First-principles data

monoclinic Ga$_2$O$_3$, carbon at an interstitial site (C$_\text{i}$), charge +2, atom: C with 2 O at 1.27 to 1.31 Å and 1 Ga at 1.96 Å, part of the defect
functional: r²SCAN ΔSCF
remark: such values missed their lab check
initial-state contribution to the C 1s core-level shift relative to interstitial C in charge state +4: -3.09 eV

single Ge adatom on bare Ge(100), with buckled dimers (p(2×2))
functional: transition-state theory on r²SCAN+rVV10
remark: this method missed its lab check on barriers; a lower route may have been missed; the prefactor is assumed, and may be tenfold off
per-path rate constant for hopping in the lowest-barrier direction at 25 °C: 5200 s⁻¹
per-path rate constant for hopping in the lowest-barrier direction at 100 °C: 430000 s⁻¹
per-path rate constant for hopping in the lowest-barrier direction at 250 °C: 7.3e+07 s⁻¹
per-path rate constant for hopping in the lowest-barrier direction at 400 °C: 1.3e+09 s⁻¹

one Ar atom on free-standing monolayer h-BN with a four-atom hole (one N and its three neighbours) whose 6 rim atoms are replaced by O, saddle-point configuration for penetration
functional: r²SCAN+rVV10
highest harmonic vibrational frequency of the guest (sheet fixed): 246 cm-1
2nd highest harmonic normal-mode frequency of the guest with all host atoms fixed: 236 cm-1

B2 Nb1 [P6/mmm], cobalt diffusing interstitially
functional: RPBE on r²SCAN geometries
remark: not checked against measurements
migration energy in the (001) plane: 2.21 eV
migration energy for three-dimensional diffusion: 2.53 eV
transition-state solution energy of Co, highest saddle, vs. elemental bulk Co: 6.60 eV
energy cost of the true interstitial over the most stable form, where it replaces a host atom on its site: 2.16 eV
direct interstitial hopping barrier (no intermediate substitutional configuration): 0.05 eV

As3 Sn4 [R$\bar{3}$m], r2SCAN-optimized geometry
functional: HSE06 + Boltzmann transport with a constant mean free path
remark: not checked against measurements; without dispersion, so weakly bound layers or chains may lie too far apart
[ρ(B) − ρ(0)]/ρ(0) (orbital, B ⊥ J, mean of three axes, Bλ = 100 T nm): 4.6 %
[ρ(B) − ρ(0)]/ρ(0) (orbital, B ⊥ J, mean of three axes, Bλ = 1000 T nm): 95 %
orbital contribution to the longitudinal magnetoresistance at Bλ = 100 T nm, averaged over x, y and z: 2.4 %
orbital contribution to the longitudinal magnetoresistance at Bλ = 1000 T nm, averaged over x, y and z: 47 %

reaction Ru(dmbd)(CO)3* → Ru(CH3C(CH)C(CH2)CH3)(CO)3* + H* on Ru(0001) precovered with 7.5 O per nm², 1.59 nm² cell, dmbd: 2,3-dimethylbutadiene
functional: harmonic transition-state theory on optB88-vdW//rev-vdW-DF2
remark: the same calculation in rev-vdW-DF2 missed its lab check on clean surfaces' barriers; may be too fast, as any rise to the separated fragments isn't counted
log10 of the reactive sticking coefficient at 300 °C, neglecting site blocking by the layer: 0.0

S-substituted InAs (F-43m, 3.12% S occupancy on the As site, 5.6×10²⁰ cm⁻³), periodic dopant array, charge state q = 0, cell fixed to the undoped r2SCAN+rVV10 lattice, no SOC
functional: LAK on r²SCAN geometries
remark: not checked against measurements
dopant scattering strength for electrons 1.27 eV from the band edge at scattering vector 0.90 Å⁻¹, as rms matrix element times cell volume: 110 eV Å³

Cd-doped GaN (P63mc, 2.08% of Ga sites substituted, 9.2×10²⁰ cm⁻³), regularly spaced neutral dopants, constrained to the pristine r2SCAN cell, no SO coupling
functional: LAK on r²SCAN geometries
remark: the same calculation in HSE06 missed its lab check
theoretical ΔE$_g$ on doping (host-like band edges): -0.087 eV